First-principles data

| compound | symmetry | method | result |
|---|---|---|---|
| KInAs2O7 | No. 2 | r2SCAN meta-GGA | me* at 16° from c 0.44 mₑ; effective mass of electrons at an angle of 11° to the crystallographic a axis 0.46 mₑ; electron effective mass at 12° from the normal to the ac plane 0.47 mₑ |
| Ag2CuAsS4 | No. 82 | r2SCAN meta-GGA | electron mass m* in the basal (ab) plane 0.16 mₑ; me* along c 0.15 mₑ |
| CaGaIO6 | P-31c | r2SCAN meta-GGA | electron mass m* in the basal (ab) plane 0.55 mₑ; me* along c 0.77 mₑ |
| C12H9N3O2S | No. 2 | r2SCAN+rVV10 | electron effective mass at 12° from the b axis 4.4 mₑ; electron effective mass at 22° from the normal to the bc plane 15 mₑ |
| BaPb2Se3 | Immm | r2SCAN+rVV10 | electron effective mass along the b axis 0.10 mₑ; electron m* (∥ a) 0.69 mₑ; me* along c 1.1 mₑ |
| TlCrWO6 | No. 149 | r2SCAN+U | electron mass m* in the basal (ab) plane 0.82 mₑ; me* along c 0.99 mₑ |
| NaTiCl2F2 | No. 15 | r2SCAN+U | me* along c 8.0 mₑ; electron effective mass along the b axis 10 mₑ |
| CsFeZrSe3 | No. 11 | r2SCAN+rVV10 | electron effective mass along the b axis 0.35 mₑ; electron m* (∥ a) 8.6 mₑ |
| BaTiS3 | Cc | r2SCAN meta-GGA | me* (9° from c*) 0.52 mₑ; effective mass of electrons at an angle of 9° to the crystallographic a axis 1.0 mₑ; electron effective mass along the b axis 1.8 mₑ |
| EuGeN2 | No. 122 | r2SCAN meta-GGA | electron mass m* in the basal (ab) plane 0.33 mₑ; me* along c 0.31 mₑ |
| Rb2AgBrCl3 | Amm2 | r2SCAN+rVV10 | electron effective mass along the b axis 4.0 mₑ; me* along c 7.5 mₑ |
| Bi3Mg2Sb3O14 | No. 166 | r2SCAN meta-GGA | electron mass m* in the basal (ab) plane 0.82 mₑ; me* along c 1.6 mₑ |
| MgTcF6 | No. 163 | r2SCAN meta-GGA | electron mass m* in the basal (ab) plane 21 mₑ |
| LaUO2(CN2) | No. 8 | r2SCAN meta-GGA | electron m* (∥ a) 1.1 mₑ; electron effective mass along the b axis 1.6 mₑ; me* (⊥ ab) 37 mₑ |
| CsRbK2Sb2O5 | No. 8 | r2SCAN meta-GGA | electron effective mass along the b axis 1.4 mₑ; me* (4° from c*) 2.0 mₑ; effective mass of electrons at an angle of 4° to the crystallographic a axis 2.3 mₑ |
| Cd2BrCl3 | Pm | r2SCAN+rVV10 | electron effective mass at 2° from the normal to the bc plane 0.39 mₑ; electron mass transverse to that direction 0.35 mₑ |
| Mg3Se2S | No. 71 | r2SCAN meta-GGA | electron effective mass along the b axis 0.32 mₑ; electron m* (∥ a) 0.33 mₑ; me* along c 0.33 mₑ |
| Li2Mn2Cl7 | No. 12 | r2SCAN+U+rVV10 | me* at 12° from [10−1] 0.69 mₑ; electron effective mass along the b axis 1.6 mₑ; me* at 2° from [101] 2.9 mₑ |
| Li2Ni(CO3)2 | No. 14 | r2SCAN+U | electron effective mass along the b axis 14 mₑ; me* along c 20 mₑ |
| C24H40CoN2Si2 | P-1 | r2SCAN+rVV10 | me* at 12° from [101] 31 mₑ |
| LiBe2AlSe4 | I-42m | r2SCAN meta-GGA | electron mass m* in the basal (ab) plane 0.37 mₑ; me* along c 0.54 mₑ |
| BaAuTeF | No. 129 | r2SCAN+rVV10 | electron mass m* in the basal (ab) plane 0.26 mₑ; me* along c 2.5 mₑ |
| Cs2Ce2US6 | No. 12 | r2SCAN+rVV10 | electron m* (∥ a) 11 mₑ; electron effective mass along the b axis 19 mₑ |
| RbHg2F | No. 63 | r2SCAN+rVV10 | electron m* (∥ a) 0.24 mₑ; me* along c 0.31 mₑ; electron effective mass along the b axis 5.8 mₑ |